Computed values

1. baddeleyite-type hafnium(IV) oxide, nearest-neighbor In_Hf–Lu_Hf pair, μ_tot(q = -1) = 1 μB, μ_tot(q = -2) = 0 μB, q = -2 in a metastable atomic configuration: HSE06 (remark: one charge is never the lowest (negative U); the pair isn't bound at some charges; from an extrapolated curve; such values missed their lab check) Franck–Condon relaxation energy in charge state -1 after a vertical transition from charge state -2 0.98 eV, S_HR in charge state -1, from the geometry of charge state -2 31